Simulation summary

orthorhombic iridium monosilicide [Pnma, no. 62], titanium interstitial; PBEsol on r2SCAN geometries (remark: not checked against measurements; it pushes an atom of Ir off its site); solution energy of Ti relative to bulk Ti 1.30 eV
Ag atom dissolved interstitially in amorphous Zr₄₁Si₁₁N₄₈, initial guess: largest voids, structure relaxed, mean across sites; DFT (r2SCAN) (remark: not checked against measurements; a learned potential made the glass); solution energy referenced to bulk Ag 1.18 eV